[rev-vdW-DF2] zinc perrhenate in P-3m1, No. 164: effective mass of electrons = 2.77 mₑ
[DFT-LDA] ordered Na0.125Li0.875O in Imm2, No. 44 (remark: doubtful): effective mass of electrons = 1.62 mₑ
[HSE06 hybrid DFT] In2Ga3AsSb4 in Imm2, No. 44: effective mass of electrons = 0.02 mₑ
[HSE06+D3] β-copper monoiodide in P-3m1, No. 164, sheet, 2 ML: effective mass of electrons = 0.29 mₑ
[DFT (PBEsol)] K5H4F in Immm: effective mass of electrons = 0.64 mₑ
[r2SCAN+rVV10] Ca4Tl4S4BrCl3 in R3m, No. 160: effective mass of electrons = 1.14 mₑ
[r2SCAN+D3(BJ)] beta-tellurium(I) iodide in C2/m, No. 12, sheet, 1-layer slab: effective mass of electrons = 0.37 mₑ
[PBEsol+D3(BJ)] KBiSe2 in R3m, No. 160: effective mass of electrons = 0.17 mₑ